{"compound": "SmPdGa", "space_group": "Pnma", "method": "DFT (r2SCAN)", "remark": "4f moments left out", "magnetic moment [μB per atom]": 0.00}
{"compound": "(10-10)-oriented ZnTi3N2 surface", "space_group": "P63/mmc", "method": "RPBE", "E_ads(O) from RPBE [eV]": -2.311}
{"compound": "NiCuGa4", "space_group": "I4/mcm", "method": "DFT (r2SCAN)", "mean formation energy of a set of vacancies [eV]": 0.74}
{"compound": "schafarzikite-type CoSb2O4", "method": "r2SCAN+U", "enthalpy of formation [eV atom⁻¹]": -1.45}
{"compound": "NaTaO2", "space_group": "P63/mmc", "method": "DFT (r2SCAN)", "crystallographic density Dx [g cm⁻³]": 9.05, "energy relative to competing phases [meV per atom]": 17, "energy of cohesion [eV atom⁻¹]": 6.12}
{"compound": "FeCo4Ga", "space_group": "C2/m", "system": "interstitial Co", "method": "DFT (r2SCAN)", "binding energy of an extra cobalt atom to the host lattice [eV]": -4.09, "partial atomic volume of a single added Co atom [Å^3]": 19.8, "change in total cell magnetisation on addition of one cobalt atom [Bohr magnetons]": 1.86}
{"compound": "(0001)-oriented Ir2Cu surface", "space_group": "P-3m1", "method": "the study of adsorption in BEEF-vdW (on RPBE's structures)", "standard deviation of the oxygen adsorption energy over the BEEF-vdW ensemble [eV]": 0.23, "BEEF-vdW uncertainty in the adsorption energy of CO [eV]": 0.12, "BEEF-vdW ensemble uncertainty in the adsorption energy difference between O and CO [eV]": 0.26}
{"compound": "GdAl3", "space_group": "P63/mmc", "system": "(0001) surface", "method": "DFT (r2SCAN)", "surface energy per unit area [J/m²]": 1.39}
{"compound": "(011)-oriented KMg5Pt2 surface", "space_group": "Immm", "method": "r2SCAN+rVV10", "surface energy per unit area [J/m²]": 0.78}
{"compound": "KCuThS3", "space_group": "Cmcm", "method": "hybrid DFT (HSE06)", "magnetic moment [μB per atom]": 0.00}
{"compound": "In2O(PO4)", "space_group": "P-1", "method": "QSGW", "minimum direct band gap (QSGW) [eV]": 5.11}
{"compound": "PtGa24B7N32", "space_group": "P1", "method": "DFT (r2SCAN)", "remark": "the magnetic order is undecided", "magnetic moment [μB per atom]": 0.02}
{"compound": "half-Heusler TiPtSn", "space_group": "F-43m", "method": "DFT (r2SCAN)", "crystallographic density Dx [g cm⁻³]": 10.14, "energy relative to competing phases [meV per atom]": -259, "energy of cohesion [eV atom⁻¹]": 5.48}
{"compound": "(110)-oriented RhCuAl2 surface", "space_group": "Fm-3m", "system": "slab: large", "method": "RPBE", "E_ads(O) from RPBE [eV]": -0.694}
{"compound": "(103)-oriented BiZr2O2 surface", "space_group": "I4/mmm", "method": "DFT (r2SCAN)", "surface energy per unit area [J/m²]": 0.94}
{"compound": "Pd2Al", "space_group": "Pnma", "method": "DFT (r2SCAN)", "elongation of the equilibrium crystal shape": 1.02, "Wulff shape flatness": 1.04, "area fraction of the dominant facet family in the Wulff shape [%]": 21, "area-weighted mean surface energy from the Wulff construction [J/m²]": 1.67, "energy of formation of a 5 nm nanocrystal [eV atom⁻¹]": -0.641, "Wulff shape sphericity Ψ": 0.96}
{"compound": "CIPS (CuInP2S6)", "space_group": "Cc", "method": "r2SCAN+rVV10", "mean atomic volume [Å^3/atom]": 21.0}
{"compound": "Ca3Pd3Al", "space_group": "Cmcm", "method": "DFT (r2SCAN)", "enthalpy of formation [eV atom⁻¹]": -0.74}
{"compound": "(110)-oriented CaCuSn3 surface", "space_group": "Cmmm", "method": "DFT (r2SCAN)", "surface energy per unit area [J/m²]": 0.62}
{"compound": "HgRu15C64O64", "space_group": "C2/m", "method": "r2SCAN+rVV10", "crystallographic density Dx [g cm⁻³]": 2.60, "energy relative to competing phases [meV per atom]": 256, "energy of cohesion [eV atom⁻¹]": 6.06}
{"compound": "Rb2Pb2Se3", "space_group": "C2/c", "method": "r2SCAN+rVV10", "Eb (hydrogenic acceptor) [meV]": 18.8, "aB* of a hydrogen-like acceptor [Å]": 13.0, "hydrogenic donor ionization energy ED [meV]": 22.6, "effective donor Bohr radius aD [Å]": 10.8, "ε_static (point-charge screening)": 31.0}
{"compound": "hafnium nickel tin half-Heusler", "method": "hybrid DFT (HSE06)", "theoretical bandgap energy [eV]": 0.46, "experiment": "band gap = 0.22 eV (half-Heusler, approximate, undoped)"}
{"compound": "NbPdTe5", "space_group": "Cmcm", "method": "r2SCAN+rVV10", "mean atomic volume [Å^3/atom]": 28.0}
{"compound": "LaAsO3", "space_group": "P21/m", "system": "(11-1) surface", "method": "the study of adsorption in HSE06 (starting from r2SCAN's structures)", "OH adsorption energy (HSE06) [eV]": 1.80}